Compound & Symmetry & System & Functional & Remark & Net moment [μB/atom] \\
\hline
trigonal Co1 H2 O2 & P$\bar{3}$m1 & ultrathin sheet, 3 layers & r²SCAN+rVV10+SOC & - & 0.60 \\
monoclinic Br4 Cl2 Re1 Tl2(001) slab & C2/m & 11.8 Å film & r²SCAN & not the ground state & 0.33 \\
tetragonal Fe2 Ni1 Pt1 & P4/mmm & - & MS1 & - & 1.72 \\
hexagonal Se4 V3(0001) slab & P6$_3$/m & 8.3 Å film & LDA & doubtful: the result may owe much to the strain of another method's geometry & 0.90 \\
TiVO3 & P21/m & (110) surface, 9.8 Å film & GGA-PBEsol & - & 0.24 \\
Sr2Ru3O8 & C2/m & - & PBEsol+SOC & - & 0.09 \\
tetragonal Co1 Pd2 Ti3(110) slab & P4/mmm & 7.9 Å film & GGA-PBEsol & - & 0.11 \\
monoclinic Al1 Fe2 Pd8(001) slab & C2/m & 11.6 Å film & GGA-PBEsol & - & 0.74 \\
Mn2SeSO8 & Amm2 & - & GGA-PBEsol & - & 0.83 \\
RhNi4Cu4 & I4/mmm & (110) surface, 10.7 Å film & GGA-PBEsol & - & 0.20 \\
hexagonal perovskite RbCoCl$_3$ & - & - & HISS & - & 0.60 \\
monoclinic Ca1 F12 Ni4 Sr1 & C2/m & - & GGA-PBEsol & - & 0.44 \\
TbHg & Pm-3m & - & SCAN+rVV10 & - & 3.31 \\
La2 O1 Sn1 & - & (001)-oriented slab, about 9 Å thick (on the ordered crystal's own axes), with Pr for the outermost La & GGA-PBEsol & - & 0.51 \\
monoclinic Mn1 O4 Ti1(001) slab & P2/c & 4.9 Å film & HSE & not the ground state & 0.50 \\
Ti2CuAl3 & P63/mmc & (10-10) surface, 8.9 Å film & HSE & - & 0.42 \\
RhCo4Pt3 & C2/m & (010) surface, 5.3 Å film & GGA-PBEsol & - & 1.19 \\
LaCo2Pt3 & Cmmm & - & HSE12s & - & 0.84 \\
monoclinic Co2 Fe1 Mn1 Ni6 & P2$_1$/m & - & r²SCAN & - & 1.46 \\
trigonal Co3 Ru1(10$\bar{1}$0) slab & P$\bar{3}$m1 & 11.1 Å film & mBEEF & - & 1.35 \\
orthorhombic Ba1 Ni1 O5 Yb2(100) slab & Immm & 5.5 Å film & optPBE-vdW & doubtful: the cells may be in different spin or electronic states, so their differences needn't come from the stated change; 4f moments left out & 0.15 \\
rhombohedral Cr1 Rb1 Se2(11$\bar{2}$0) slab & R3m & 5.7 Å film & r²SCAN & doubtful: the cell's symmetry or starting geometry may have kept it from a lower structure & 0.58 \\
tetragonal Fe1 Zn2(001) slab & I4$_1$/amd & 5.4 Å film & HSEsol & - & 0.90 \\
CdMn2Br6 & P-31m & sheet, 1 layer & BEEF-vdW & - & 1.11 \\
Rh2Pd13 & P-1 & (010) surface, 11.6 Å film & r²SCAN & doubtful & 0.57 \\
Mn2NiO8 & P-3 & - & r²SCAN & - & 0.18 \\
tetragonal Al5 Co4 Mn1(110) slab & P4/mmm & 6.0 Å film & optPBE-vdW & - & 0.30 \\
trigonal Ba1 Ca2 Fe2 O9 Ru1 & P3m1 & - & GGA-PBEsol & - & 0.63 \\
tetragonal In1 Pu1(110) slab & P4/mmm & 6.6 Å film & r²SCAN & - & 2.91 \\
Rh2CoCu2Al5 & Amm2 & (010) surface, 8.3 Å film & r²SCAN & - & 0.08 \\
NiBi2O6 & P42/mnm & (001) surface, 19.5 Å film & SOGGA & - & 0.09 \\
tetragonal Fe1 Mn1 S2 & P$\bar{4}$m2 & ultrathin sheet, 2 layers & r²SCAN+D3(BJ) & - & 1.83 \\